Relaxed structures from a DFT study of Ga on Si's site near the interface of amorphous SiO2 on amorphous InGaZnO4

They can include metastable forms and reference structures, such as a clean host or a free molecule. Learned potentials proposed many of the starting structures, and made any amorphous part.

A periodic cell (Ga21In20O150Si34Zn20, charge +1), relaxed in r2SCAN:
245
Lattice="11 0 0 0 11 0 0 0 26.3236" pbc="T T T"
Si 9.352 10.093 0.125
O 7.663 9.958 0.233
O 4.706 10.279 0.201
O 6.733 1.88 0.327
O 9.8 0.544 0.547
O 4.662 3.741 0.543
O 1.631 7.452 0.514
Zn 8.851 2.13 0.582
Zn 0.532 5.786 0.593
Ga 6.29 0.15 0.711
O 2.162 2.51 0.709
O 2.033 10.403 0.795
In 5.438 5.78 0.919
O 9.637 5.949 1.129
O 6.726 7.416 1.144
O 10.065 8.999 1.122
In 8.713 7.561 1.917
Ga 0.967 8.755 1.858
Zn 3.023 3.881 1.957
In 1.867 1.015 2.171
O 9.067 3.229 2.156
O 1.116 4.735 2.209
O 6.087 10.855 2.494
Zn 4.616 9.44 2.601
O 4.325 5.423 2.664
Ga 10.705 3.639 2.842
O 2.732 8.492 2.805
O 0.004 7.518 3.085
O 0.736 10.273 3.147
O 6.04 2.881 3.161
O 3.508 10.972 3.285
O 0.483 2.057 3.355
Zn 7.884 2.475 3.443
O 3.182 2.567 3.435
Zn 3.701 7.034 3.709
O 8.209 8.584 3.664
Ga 5.572 4.54 3.782
Zn 7.417 10.314 3.843
O 7.031 5.662 3.898
Zn 0.829 5.934 3.884
In 5.035 1.247 3.976
Ga 2.27 9.868 4.125
O 8.577 0.846 4.243
O 5.165 8.285 4.183
O 10.372 4.552 4.478
In 10.66 0.628 4.664
Zn 6.86 7.454 4.814
In 10.007 8.213 4.788
O 2.451 6.184 4.923
Ga 2.556 2.244 5.144
In 8.421 4.953 5.333
O 6.177 10.947 5.265
O 1.773 0.59 5.401
O 4.792 4.625 5.452
O 7.29 3.179 5.612
O 2.689 9.049 5.683
O 8.633 6.971 5.834
O 10.593 9.868 5.799
O 4.264 1.935 5.92
Zn 5.043 9.379 5.903
O 0.243 7.014 6.091
O 1.853 3.6 6.225
Ga 3.155 4.983 6.249
O 10.108 1.867 6.325
Zn 10.863 3.662 6.299
In 7.911 1.232 6.353
Ga 1.957 7.547 6.468
Ga 5.631 3.496 6.715
O 6.208 7.972 6.851
In 1.991 10.505 7.241
O 9.431 4.771 7.264
O 3.203 6.457 7.386
Ga 10.008 6.624 7.455
O 8.126 10.493 7.503
O 6.131 1.84 7.633
O 4.257 10.162 7.551
Ga 4.505 0.981 7.65
Zn 10.005 9.842 7.659
O 6.485 4.887 7.759
O 3.963 3.941 7.894
Ga 7.504 8.782 7.89
Zn 5.297 6.615 7.976
O 1.61 8.612 8.142
O 2.754 1.275 8.251
Zn 10.371 1.669 8.337
O 9.218 8.104 8.272
O 8.483 2.216 8.472
Ga 2.415 3.058 8.5
O 0.322 10.988 8.474
Ga 7.941 4.024 8.596
O 0.407 6.132 8.709
O 0.575 3.244 8.763
Ga 6.844 1.439 9.408
In 2.27 6.988 9.369
O 4.383 7.62 9.453
Ga 10.784 4.688 9.627
O 6.841 9.029 9.611
O 5.045 0.7 9.699
In 4.774 9.611 9.705
Zn 4.916 4.215 9.795
O 8.947 4.946 9.862
O 6.628 3.23 10.029
Zn 0.916 9.661 9.979
O 3.194 3.077 10.279
O 3.39 5.624 10.576
O 6.198 5.896 10.619
O 2.845 10.101 10.707
O 10.264 10.297 10.827
O 7.599 0.644 10.913
In 3.136 1.118 10.882
In 8.332 9.568 10.937
O 1.375 8.006 11.086
Ga 7.945 5.853 11.157
Ga 4.735 6.779 11.243
O 0.489 4.967 11.321
O 9.714 2.487 11.384
Zn 2.34 4.289 11.53
O 8.931 7.327 11.647
Ga 10.526 0.873 11.77
O 1.244 1.541 11.853
In 7.696 2.57 11.866
O 4.764 8.52 12.004
In 0.155 6.902 12.357
O 7.83 4.612 12.543
Zn 10.4 3.878 12.567
In 2.694 8.917 12.688
O 5.746 2.668 12.832
O 7.559 9.454 12.902
O 3.604 1.173 12.993
O 4.515 5.789 13.054
O 9.921 0.047 13.391
O 2.158 6.858 13.446
O 2.468 4.147 13.47
Ga 5.761 9.127 13.523
Zn 8.526 7.857 13.57
O 5.901 0.122 13.73
Si 5.027 1.475 13.699
In 6.082 4.553 13.659
O 10.241 5.526 13.658
O 10.405 8.391 13.684
O 1.375 10.17 13.694
Zn 7.913 0.169 13.797
In 1.788 1.972 13.858
Si 3.095 5.61 13.92
O 8.182 2.071 14.048
O 10.793 2.694 14.061
Si 10.849 9.889 14.119
O 6.625 7.598 14.347
O 4.103 9.11 14.483
Si 9.456 2.534 14.972
O 4.734 2.156 15.145
Si 9.797 5.452 15.209
O 8.661 6.622 15.443
O 6.407 5.178 15.518
O 3.525 5.572 15.492
O 9.135 4.02 15.554
Si 7.013 6.649 15.628
O 10.431 10.028 15.696
O 1.816 1.75 15.83
O 0.08 5.739 16.123
Si 4.031 9.503 16.07
O 9.691 1.514 16.197
O 2.671 10.286 16.405
O 5.396 10.34 16.356
O 7.929 10.632 16.442
Si 9.525 10.97 16.645
Si 4.835 2.212 16.774
Si 2.336 0.78 16.974
Si 3.637 5.066 17.037
O 6.622 7.324 17.029
O 4.134 8.242 17.06
Si 6.55 0.036 17.241
O 6.308 1.648 17.182
O 4.506 3.715 17.203
O 3.765 1.3 17.548
O 2.117 4.887 17.55
Si 0.634 5.535 17.618
Si 5.252 7.429 17.899
O 4.517 5.996 18.059
O 1.318 0.746 18.214
O 9.915 10.756 18.187
O 0.696 7.005 18.288
O 10.617 4.602 18.458
O 6.542 10.549 18.777
Si 10.933 0.711 19.028
O 10.161 2.12 19.143
O 5.748 8.101 19.279
Si 10.409 3.599 19.711
Si 1.107 7.415 19.787
O 2.642 7.947 19.774
Si 5.868 9.605 19.91
O 3.043 4.649 20.235
O 4.324 9.957 20.261
Ga 4.753 4.306 20.362
O 0.172 8.597 20.366
O 0.245 0.183 20.512
O 5.413 2.625 20.55
O 0.738 3.537 20.619
O 9.162 4.081 20.645
O 0.944 6.141 20.765
O 5.631 5.739 20.906
Si 3.353 8.845 20.927
Si 1.701 4.739 21.079
O 6.669 9.687 21.303
Si 0.627 9.84 21.308
O 2.194 9.677 21.68
O 4.13 7.812 21.918
O 4.943 2.979 21.967
Si 8.86 3.999 22.23
Si 5.104 6.539 22.193
O 7.576 3.067 22.517
O 1.915 4.687 22.676
O 10.881 9.855 22.719
O 6.114 0.847 22.778
O 8.947 8.089 22.843
Si 6.786 10.379 22.786
O 8.554 5.458 22.9
O 6.443 7.098 22.891
Si 6.17 2.427 22.955
O 10.185 3.466 22.988
O 8.377 10.645 23.006
O 4.375 5.506 23.248
Si 7.974 6.905 23.317
Si 9.475 9.534 23.389
Si 2.94 5.028 23.857
O 6.152 9.548 23.999
O 5.751 2.89 24.451
Si 10.6 3.428 24.557
O 2.417 6.319 24.707
O 0.759 2.325 24.789
O 2.993 3.664 24.755
O 7.902 6.948 24.951
O 9.711 9.537 24.976
O 2.874 9.065 25.08
O 3.01 0.894 25.151
O 10.94 4.899 25.206
O 9.167 3.135 25.31
Si 2.263 2.349 25.412
In 6.325 8.386 25.631
Si 2.819 7.544 25.689
In 8.787 5.205 25.768
Si 3.146 10.446 25.924
Si 5.948 3.203 26.033
O 4.387 7.258 26.143
O 6.883 4.541 26.244

A periodic cell (Ga21In20O150Si34Zn20, charge +1), relaxed in r2SCAN:
245
Lattice="11 0 0 0 11 0 0 0 26.3236" pbc="T T T"
Si 9.332 10.076 0.135
O 6.714 1.874 0.231
O 7.641 9.946 0.228
O 4.696 10.259 0.226
O 9.764 0.543 0.515
Zn 8.826 2.141 0.528
O 4.673 3.733 0.491
O 1.621 7.428 0.477
Zn 0.518 5.763 0.558
Ga 6.284 0.164 0.691
O 2.184 2.506 0.695
O 2.018 10.391 0.781
In 5.459 5.739 0.9
O 9.615 5.961 1.029
O 6.734 7.382 1.156
O 10.049 9.013 1.163
Ga 0.96 8.738 1.842
Zn 3.034 3.872 1.935
In 8.72 7.533 1.923
O 9.068 3.219 2.125
In 1.865 1.006 2.155
O 1.105 4.727 2.193
O 6.101 10.885 2.483
Zn 4.622 9.442 2.569
O 4.331 5.4 2.654
Ga 10.701 3.625 2.822
O 2.717 8.475 2.791
O 10.985 7.487 3.07
O 0.735 10.259 3.144
O 6.054 2.884 3.179
O 0.477 2.043 3.339
O 3.51 10.959 3.265
Zn 7.892 2.439 3.387
O 3.187 2.556 3.419
Zn 3.708 7.026 3.683
O 8.209 8.579 3.668
Ga 5.569 4.539 3.797
Zn 7.413 10.312 3.842
O 7.028 5.661 3.906
Zn 0.839 5.917 3.871
In 5.029 1.246 3.962
Ga 2.274 9.855 4.109
O 5.164 8.29 4.161
O 8.574 0.848 4.252
O 10.361 4.538 4.463
In 10.662 0.623 4.663
Zn 6.859 7.457 4.806
In 10.012 8.206 4.782
O 2.455 6.199 4.919
Ga 2.554 2.251 5.132
In 8.423 4.942 5.323
O 6.167 10.951 5.262
O 1.777 0.595 5.387
O 4.788 4.643 5.471
O 7.27 3.195 5.673
O 2.712 9.059 5.678
O 8.639 6.96 5.835
O 10.625 9.856 5.794
O 4.271 1.952 5.91
Zn 5.033 9.383 5.894
O 0.248 7.013 6.094
O 1.829 3.619 6.164
O 10.102 1.86 6.335
Zn 10.856 3.654 6.287
Ga 3.135 4.978 6.255
In 7.896 1.242 6.364
Ga 1.965 7.556 6.454
Ga 5.615 3.502 6.734
O 6.204 7.978 6.846
In 1.974 10.512 7.228
O 9.419 4.765 7.273
O 3.205 6.462 7.387
Ga 10.001 6.623 7.449
O 8.142 10.483 7.465
Ga 4.484 0.993 7.627
Zn 10.011 9.826 7.645
O 4.272 10.171 7.567
O 6.107 1.84 7.677
O 6.431 4.879 7.837
O 3.917 3.936 7.909
Ga 7.499 8.792 7.891
Zn 5.263 6.644 7.959
O 1.619 8.62 8.131
O 2.742 1.274 8.21
Zn 10.358 1.667 8.347
O 9.209 8.1 8.275
O 8.468 2.219 8.496
O 0.309 10.981 8.483
Ga 2.42 3.025 8.581
Ga 7.94 4.03 8.604
O 0.398 6.131 8.711
O 0.579 3.233 8.798
In 2.257 6.997 9.365
Ga 6.809 1.469 9.457
O 4.375 7.65 9.465
Ga 10.784 4.69 9.639
O 6.845 9.077 9.611
In 4.761 9.643 9.712
O 5.024 0.723 9.78
Zn 4.937 4.255 9.778
O 8.945 4.94 9.885
Zn 0.93 9.707 9.997
O 6.629 3.249 10.085
O 3.22 3.058 10.334
O 3.4 5.636 10.574
O 6.199 5.921 10.665
O 2.843 10.151 10.77
O 7.598 0.681 10.949
In 8.338 9.626 10.934
O 10.286 10.335 10.879
In 3.229 1.143 11.084
O 1.365 8.024 11.072
Ga 7.951 5.862 11.176
Ga 4.731 6.813 11.243
O 0.498 4.983 11.329
O 9.747 2.491 11.456
Zn 2.348 4.306 11.535
O 8.94 7.338 11.658
Ga 10.583 0.891 11.848
In 7.716 2.601 11.914
O 1.298 1.577 11.981
O 4.762 8.55 12.017
In 0.12 6.925 12.34
Zn 10.474 3.868 12.611
O 7.824 4.647 12.583
In 2.694 8.916 12.685
O 5.775 2.701 12.933
O 7.547 9.478 12.894
O 4.476 5.832 13.087
O 3.657 1.26 13.221
O 2.116 6.895 13.441
O 9.949 0.05 13.451
O 2.438 4.187 13.485
Ga 5.753 9.175 13.54
Zn 8.503 7.88 13.569
In 6.064 4.616 13.67
O 10.253 5.517 13.671
O 10.392 8.394 13.706
O 1.398 10.155 13.699
O 5.941 0.166 13.833
Zn 7.947 0.169 13.809
Si 5.108 1.551 13.898
Si 3.047 5.653 13.92
In 1.821 2.048 13.992
O 8.214 2.066 14.073
Si 10.882 9.875 14.143
O 10.823 2.71 14.154
O 6.578 7.625 14.339
O 4.106 9.142 14.504
Si 9.461 2.528 15.024
Si 9.739 5.458 15.197
O 4.963 2.27 15.365
O 8.586 6.614 15.384
O 3.399 5.626 15.516
O 9.107 4.02 15.58
O 6.3 5.228 15.558
Si 6.951 6.686 15.626
O 10.556 10.024 15.734
O 2.025 1.937 15.973
Si 4.071 9.556 16.085
O 9.701 1.487 16.233
O 10.959 5.831 16.16
O 5.493 10.297 16.362
O 2.751 10.411 16.409
O 8.051 10.49 16.494
Si 9.622 10.931 16.682
Si 5.066 2.221 17.026
O 6.611 7.386 17.029
Si 2.486 0.881 17.072
Si 3.444 5.29 17.088
O 4.119 8.307 17.101
O 6.532 1.536 17.242
O 4.067 3.724 17.287
Si 6.672 10.922 17.265
O 3.954 1.257 17.684
O 1.967 5.192 17.658
Si 0.426 5.682 17.683
Si 5.252 7.476 17.913
O 4.495 6.053 18.02
O 5.228 3.514 18.227
O 10.064 10.736 18.211
O 1.434 0.842 18.287
O 0.391 7.145 18.362
O 10.502 4.628 18.476
O 6.604 10.454 18.803
Si 0.029 0.73 19.068
O 10.178 2.1 19.156
O 5.747 8.063 19.324
Si 10.362 3.595 19.72
O 2.541 8.073 19.668
Si 1.036 7.466 19.805
Si 5.88 9.571 19.95
O 3.062 4.346 20.096
O 4.331 9.944 20.26
Ga 4.772 4.016 20.383
O 0.332 0.167 20.541
O 0.695 3.541 20.61
O 1.103 6.1 20.648
O 0.123 8.556 20.558
O 9.117 4.054 20.661
O 5.548 5.582 20.747
Si 3.332 8.826 20.881
Si 1.78 4.663 20.984
O 6.672 9.697 21.334
Si 0.646 9.843 21.401
O 5.128 2.819 21.648
O 2.219 9.63 21.738
O 4.103 7.695 21.761
Si 5.124 6.446 22.028
Si 8.861 3.949 22.256
O 7.613 2.987 22.543
O 2.026 4.672 22.578
O 6.51 7.063 22.578
Si 6.122 2.414 22.84
O 9.001 8.047 22.847
O 10.876 9.929 22.797
Si 6.75 10.348 22.84
O 6.087 0.808 22.885
O 10.222 3.441 22.968
O 8.569 5.409 22.958
O 8.341 10.587 23.094
O 4.455 5.484 23.196
Si 7.95 6.89 23.235
Si 9.474 9.499 23.429
Si 3.007 5.015 23.796
O 6.087 9.43 23.971
O 5.704 2.934 24.346
Si 10.627 3.423 24.539
O 2.475 6.309 24.645
O 3 3.66 24.716
O 0.777 2.314 24.788
O 7.752 6.932 24.86
O 9.703 9.448 25.017
O 3.026 0.881 25.149
O 2.886 9.048 25.075
O 10.967 4.906 25.158
O 9.19 3.15 25.284
Si 2.287 2.346 25.394
In 8.771 5.232 25.652
Si 2.827 7.519 25.667
In 6.292 8.372 25.662
Si 5.935 3.204 25.925
Si 3.143 10.43 25.919
O 6.891 4.524 26.177
O 4.381 7.24 26.17

A periodic cell (Ga21In20O150Si34Zn20, charge +1), relaxed in HSE06:
245
Lattice="11 0 0 0 11 0 0 0 26.3236" pbc="T T T"
Si 9.349 10.087 0.101
O 4.725 10.311 0.128
O 7.662 9.961 0.217
O 6.732 1.888 0.349
O 9.797 0.544 0.473
Zn 8.867 2.137 0.541
O 4.669 3.756 0.545
O 1.633 7.465 0.509
Zn 0.511 5.805 0.586
Ga 6.286 0.153 0.699
O 2.178 2.5 0.699
O 2.076 10.418 0.794
In 5.432 5.789 0.918
O 9.613 5.991 1.091
O 6.73 7.413 1.12
O 10.058 9.021 1.126
In 8.701 7.592 1.889
Ga 0.979 8.755 1.865
Zn 3.024 3.872 1.954
O 9.089 3.214 2.134
In 1.887 1.012 2.167
O 1.101 4.732 2.198
O 6.075 10.84 2.478
Zn 4.616 9.438 2.648
O 4.342 5.423 2.668
Ga 10.715 3.622 2.838
O 2.739 8.494 2.817
O 0.016 7.519 3.08
O 0.752 10.276 3.126
O 6.036 2.868 3.196
O 0.481 2.034 3.334
O 3.509 10.972 3.312
Zn 7.886 2.465 3.394
O 3.172 2.554 3.429
O 8.209 8.582 3.645
Zn 3.696 7.028 3.722
Ga 5.565 4.53 3.797
Zn 7.423 10.323 3.829
O 7.026 5.637 3.915
Zn 0.828 5.924 3.877
In 5.031 1.24 3.986
Ga 2.258 9.871 4.133
O 8.574 0.859 4.237
O 5.166 8.272 4.206
O 10.364 4.535 4.469
In 10.653 0.633 4.655
Zn 6.87 7.441 4.801
In 10 8.194 4.768
O 2.443 6.182 4.934
Ga 2.551 2.231 5.142
In 8.429 4.944 5.324
O 6.181 10.952 5.252
O 1.753 0.585 5.403
O 4.777 4.612 5.461
O 7.286 3.194 5.651
O 2.665 9.052 5.689
O 10.565 9.863 5.743
O 8.636 6.957 5.803
O 4.254 1.921 5.911
Zn 5.067 9.385 5.915
O 0.237 7.027 6.091
O 1.841 3.598 6.189
In 7.902 1.245 6.348
O 10.093 1.861 6.32
Zn 10.857 3.654 6.298
Ga 3.141 4.971 6.26
Ga 1.952 7.545 6.473
Ga 5.629 3.504 6.725
O 6.22 7.983 6.87
In 1.986 10.502 7.242
O 9.421 4.782 7.258
O 3.194 6.451 7.391
Ga 10.006 6.626 7.447
O 8.13 10.501 7.468
Ga 4.486 0.99 7.641
O 6.11 1.844 7.64
Zn 10.001 9.838 7.605
O 4.254 10.171 7.55
O 6.447 4.878 7.803
O 3.929 3.925 7.892
Ga 7.507 8.806 7.901
Zn 5.283 6.644 7.977
O 1.619 8.613 8.145
O 2.737 1.269 8.227
O 9.212 8.107 8.241
Zn 10.354 1.662 8.333
O 8.461 2.225 8.474
Ga 2.402 3.036 8.524
O 0.307 10.971 8.457
Ga 7.93 4.027 8.598
O 0.405 6.137 8.706
O 0.565 3.248 8.757
Ga 6.812 1.465 9.416
In 2.264 6.998 9.373
O 4.371 7.646 9.464
Ga 10.781 4.697 9.621
O 6.841 9.083 9.612
O 5.02 0.708 9.706
In 4.757 9.63 9.691
Zn 4.908 4.221 9.774
O 8.945 4.94 9.859
O 6.616 3.24 10.05
Zn 0.9 9.668 9.991
O 3.173 3.059 10.29
O 3.404 5.628 10.556
O 6.211 5.935 10.618
O 2.844 10.112 10.724
O 10.249 10.325 10.841
O 7.574 0.675 10.911
In 3.145 1.118 10.935
In 8.312 9.631 10.946
O 1.368 8.001 11.091
Ga 7.951 5.858 11.153
Ga 4.739 6.789 11.237
O 0.484 4.973 11.316
O 9.716 2.472 11.42
Zn 2.342 4.312 11.521
O 8.943 7.317 11.652
Ga 10.541 0.873 11.823
O 1.258 1.529 11.908
In 7.701 2.576 11.877
O 4.746 8.511 12.029
In 0.139 6.905 12.358
O 7.819 4.615 12.532
Zn 10.412 3.876 12.575
In 2.69 8.899 12.695
O 5.774 2.677 12.877
O 7.548 9.463 12.894
O 3.62 1.211 13.021
O 4.515 5.78 13.05
O 9.931 0.025 13.42
O 2.164 6.853 13.437
O 2.471 4.157 13.463
Ga 5.756 9.13 13.531
Zn 8.518 7.862 13.557
O 5.906 0.128 13.741
Si 5.045 1.485 13.729
In 6.091 4.573 13.656
O 10.247 5.521 13.666
O 10.398 8.376 13.7
O 1.377 10.118 13.711
Zn 7.917 0.16 13.84
In 1.815 2.026 13.889
Si 3.1 5.613 13.917
O 8.21 2.061 14.051
O 10.81 2.697 14.077
Si 10.854 9.863 14.141
O 6.641 7.618 14.366
O 4.113 9.13 14.499
Si 9.473 2.529 14.98
O 4.746 2.151 15.176
Si 9.797 5.444 15.213
O 8.665 6.611 15.447
O 6.407 5.194 15.507
O 3.52 5.57 15.486
O 9.14 4.011 15.557
Si 7.024 6.655 15.635
O 10.427 10.01 15.714
O 1.839 1.755 15.846
O 0.073 5.729 16.132
Si 4.05 9.53 16.081
O 9.715 1.507 16.2
O 2.69 10.303 16.428
O 5.404 10.382 16.362
O 7.935 10.662 16.451
Si 9.536 10.969 16.655
Si 4.839 2.226 16.8
Si 2.349 0.793 16.996
Si 3.635 5.082 17.036
O 6.641 7.319 17.04
O 4.171 8.274 17.068
O 6.311 1.671 17.218
O 4.503 3.731 17.213
Si 6.558 0.061 17.255
O 2.116 4.91 17.548
O 3.769 1.322 17.58
Si 0.627 5.535 17.625
Si 5.271 7.437 17.901
O 4.509 6.021 18.039
O 1.323 0.751 18.227
O 9.925 10.752 18.194
O 0.668 7.005 18.29
O 10.626 4.59 18.468
O 6.551 10.552 18.778
Si 10.94 0.704 19.039
O 10.165 2.108 19.152
O 5.769 8.104 19.282
Si 10.397 3.589 19.716
O 2.63 7.97 19.74
Si 1.107 7.414 19.779
Si 5.876 9.61 19.907
O 3.024 4.527 20.212
O 4.332 9.952 20.251
Ga 4.732 4.216 20.381
O 0.171 8.575 20.387
O 0.247 0.162 20.516
O 5.409 2.555 20.608
O 9.137 4.061 20.634
O 0.702 3.534 20.65
O 0.993 6.129 20.741
O 5.574 5.686 20.859
Si 3.353 8.842 20.902
Si 1.705 4.713 21.072
O 6.678 9.719 21.293
Si 0.634 9.824 21.315
O 2.204 9.67 21.67
O 4.12 7.787 21.872
O 4.957 2.913 21.993
Si 5.098 6.519 22.139
Si 8.854 3.984 22.221
O 7.582 3.046 22.522
O 1.937 4.699 22.665
O 10.899 9.833 22.73
O 6.465 7.087 22.757
O 8.969 8.057 22.83
Si 6.808 10.358 22.791
O 6.145 0.825 22.868
O 8.55 5.442 22.88
Si 6.19 2.406 22.992
O 10.185 3.468 22.978
O 8.398 10.611 23.003
O 4.387 5.517 23.236
Si 7.96 6.891 23.267
Si 9.49 9.497 23.384
Si 2.955 5.038 23.849
O 6.181 9.476 23.962
O 5.779 2.907 24.474
Si 10.595 3.46 24.544
O 2.998 3.674 24.748
O 2.437 6.324 24.707
O 0.753 2.364 24.796
O 7.832 6.92 24.896
O 9.703 9.48 24.972
O 2.987 0.902 25.119
O 2.874 9.071 25.074
O 10.921 4.933 25.185
O 9.163 3.175 25.294
Si 2.261 2.36 25.401
In 6.32 8.386 25.627
In 8.77 5.232 25.743
Si 2.822 7.556 25.687
Si 3.155 10.462 25.899
Si 5.96 3.214 26.055
O 4.384 7.27 26.154
O 6.892 4.547 26.285

A periodic cell (Ga21In20O150Si34Zn20, charge -1), relaxed in HSE06:
245
Lattice="11 0 0 0 11 0 0 0 26.3236" pbc="T T T"
O 6.877 4.557 0.024
Si 9.329 10.108 0.11
O 4.738 10.327 0.074
O 7.643 9.973 0.212
O 9.773 0.558 0.515
O 6.732 1.903 0.5
O 1.581 7.49 0.527
Zn 8.844 2.156 0.619
O 4.659 3.76 0.609
Zn 0.456 5.811 0.576
Ga 6.278 0.153 0.73
O 2.163 2.5 0.714
O 2.106 10.435 0.814
In 5.393 5.809 0.918
O 9.552 6.03 1.042
O 6.642 7.473 1.129
O 10.024 9.029 1.135
In 8.623 7.614 1.845
Ga 0.954 8.743 1.891
Zn 3.009 3.868 1.963
In 1.893 1.013 2.186
O 9.056 3.24 2.205
O 1.064 4.734 2.191
O 6.049 10.778 2.497
O 4.324 5.428 2.686
Zn 4.611 9.394 2.712
O 2.742 8.479 2.842
Ga 10.698 3.622 2.87
O 0.016 7.51 3.092
O 0.749 10.264 3.124
O 5.991 2.838 3.217
O 0.448 2.018 3.323
O 3.502 10.952 3.346
O 3.125 2.542 3.44
Zn 7.854 2.499 3.473
O 8.181 8.559 3.633
Ga 5.543 4.513 3.8
Zn 3.674 7.007 3.764
O 7.011 5.609 3.93
Zn 0.824 5.915 3.879
Zn 7.418 10.304 3.854
In 5.033 1.197 4.021
O 8.554 0.848 4.244
Ga 2.24 9.858 4.158
O 5.151 8.231 4.282
O 10.371 4.538 4.505
In 10.636 0.624 4.65
Zn 6.853 7.407 4.833
In 9.964 8.168 4.759
O 2.424 6.144 4.945
Ga 2.548 2.202 5.164
O 6.181 10.9 5.281
O 1.729 0.56 5.403
In 8.419 4.951 5.368
O 4.758 4.576 5.465
O 7.304 3.178 5.608
O 2.612 9.017 5.711
O 10.52 9.849 5.717
O 8.591 6.966 5.809
O 4.239 1.868 5.904
Zn 5.08 9.322 5.989
O 0.185 7.025 6.107
O 10.106 1.867 6.308
O 1.866 3.558 6.262
Zn 10.867 3.662 6.332
Ga 3.147 4.978 6.292
In 7.925 1.256 6.358
Ga 1.888 7.527 6.52
Ga 5.652 3.533 6.747
O 6.239 7.964 6.986
O 9.444 4.799 7.283
In 1.994 10.486 7.258
O 2.984 6.377 7.454
Ga 10.012 6.633 7.506
O 8.167 10.533 7.483
Ga 4.494 0.976 7.646
O 6.12 1.846 7.601
Zn 10.033 9.833 7.596
O 4.241 10.154 7.562
O 6.583 4.92 7.689
O 3.989 3.89 7.899
Ga 7.529 8.864 7.919
O 2.733 1.262 8.184
O 1.58 8.623 8.184
Zn 10.353 1.66 8.339
O 9.218 8.13 8.257
O 8.479 2.238 8.443
Ga 2.383 3.025 8.448
Zn 5.704 6.634 8.401
O 0.306 10.984 8.453
Ga 7.958 4.035 8.606
O 0.55 3.262 8.737
O 0.36 6.167 8.785
Ga 6.799 1.492 9.395
In 2.287 6.975 9.404
O 4.349 7.64 9.497
O 6.846 9.12 9.626
O 5.02 0.714 9.665
Ga 10.776 4.686 9.66
In 4.748 9.619 9.72
Zn 4.819 4.083 9.825
O 6.614 3.308 9.926
O 8.944 4.896 9.926
Zn 0.905 9.643 9.995
O 3.104 3.021 10.245
O 6.295 6.137 10.436
O 3.488 5.56 10.561
O 2.843 10.116 10.724
O 7.654 0.722 10.82
In 8.329 9.705 10.941
O 10.292 10.345 10.869
In 3.128 1.115 10.975
O 1.38 7.989 11.1
Ga 7.929 5.827 11.227
O 0.523 4.967 11.326
Ga 4.778 6.73 11.317
O 9.763 2.495 11.449
Zn 2.361 4.287 11.52
O 8.976 7.258 11.692
In 7.74 2.628 11.828
Ga 10.577 0.886 11.879
O 1.275 1.581 11.983
O 4.75 8.49 12.045
O 5.722 2.47 12.329
In 0.13 6.9 12.366
Zn 10.562 3.832 12.625
O 7.594 4.611 12.57
In 2.697 8.9 12.729
O 7.574 9.487 12.856
O 3.605 1.099 13.031
O 4.566 5.698 13.056
O 9.92 0.028 13.442
O 2.457 4.16 13.447
O 2.195 6.843 13.387
Si 5.105 1.523 13.517
Ga 5.746 9.182 13.536
Zn 8.505 7.883 13.55
O 5.918 0.123 13.686
O 10.25 5.488 13.666
O 10.401 8.374 13.715
O 1.365 10.12 13.73
Zn 7.898 0.179 13.872
In 5.95 4.212 13.883
Si 3.126 5.606 13.899
In 1.923 2.051 13.984
O 8.227 2.09 14.019
O 10.861 2.668 14.141
Si 10.844 9.864 14.161
O 6.633 7.724 14.376
O 4.072 9.167 14.499
O 5.059 2.549 14.731
Si 9.475 2.54 14.981
Si 9.758 5.455 15.207
O 8.638 6.639 15.395
O 9.111 4.018 15.544
O 6.375 5.272 15.513
O 3.456 5.607 15.474
Si 6.989 6.712 15.61
O 10.412 10.018 15.73
O 2.095 1.957 15.945
Si 4.05 9.615 16.077
O 9.721 1.53 16.208
O 0.005 5.739 16.164
O 5.426 10.432 16.273
O 7.926 10.717 16.43
O 2.754 10.472 16.467
Si 9.525 10.994 16.663
Si 3.598 5.072 17.015
O 6.627 7.394 17.019
Si 2.489 0.955 17.112
O 4.363 3.679 17.054
O 4.16 8.372 17.084
Si 6.523 0.126 17.212
O 6.301 1.714 17.229
O 2.076 4.961 17.565
Si 0.581 5.546 17.651
O 3.821 1.342 17.941
Si 4.999 2.467 17.907
Si 5.244 7.463 17.872
O 4.484 6.054 17.954
O 1.285 0.884 18.187
O 9.924 10.787 18.201
O 0.593 7.022 18.312
O 10.595 4.595 18.514
O 6.492 10.54 18.72
Si 10.939 0.752 19.036
O 10.118 2.123 19.228
O 5.49 2.931 19.337
O 5.734 8.096 19.283
O 2.594 8.012 19.709
Si 10.352 3.614 19.779
Si 1.092 7.41 19.787
Si 5.847 9.614 19.877
O 3.037 4.387 20.268
O 4.309 9.958 20.259
O 0.142 8.546 20.432
O 0.289 0.148 20.482
Ga 4.744 3.924 20.618
O 0.642 3.554 20.727
O 9.087 4.096 20.691
O 1.051 6.115 20.732
O 5.465 5.567 20.908
Si 3.336 8.834 20.895
Si 1.735 4.681 21.088
Si 0.622 9.819 21.315
O 6.665 9.767 21.255
O 2.185 9.645 21.693
O 4.094 7.767 21.846
Si 5.067 6.486 22.123
O 4.811 3.026 22.198
Si 8.766 3.979 22.27
O 7.468 3.089 22.553
O 1.937 4.725 22.696
O 6.462 7.106 22.663
O 10.855 9.876 22.715
O 6.09 0.858 22.846
Si 6.753 10.402 22.763
O 8.959 8.06 22.874
Si 6.031 2.458 23.012
O 10.094 3.426 23.019
O 8.528 5.44 22.994
O 8.349 10.622 23.012
Si 7.908 6.914 23.273
O 4.382 5.627 23.362
Si 9.456 9.525 23.386
Si 2.951 5.062 23.878
O 6.129 9.483 23.916
O 5.813 2.813 24.599
Si 10.554 3.455 24.568
O 0.736 2.383 24.812
O 2.982 3.709 24.803
O 2.365 6.326 24.752
O 7.721 6.956 24.902
O 9.701 9.531 24.975
O 2.963 0.919 25.12
O 2.839 9.086 25.084
O 10.873 4.945 25.175
Si 2.248 2.381 25.412
O 9.146 3.174 25.364
In 6.226 8.436 25.61
In 8.717 5.252 25.684
Si 2.769 7.57 25.699
Si 3.151 10.481 25.893
Si 5.962 3.203 26.137
O 4.326 7.288 26.177
